DFT results

At the HSE06 hybrid DFT level, a neutral Ge self-interstitial in tetragonal AlPt3Ca2Ge4 (P-4m2, #115) (supercell of 30 atoms) shows a density of states within about 0.4 eV of the Fermi energy of 0.299 states/eV per atom.
According to GAM, CrIr2Zn (P4/mmm) has a density of states within about 0.4 eV of the Fermi energy of 0.779 states/eV per atom.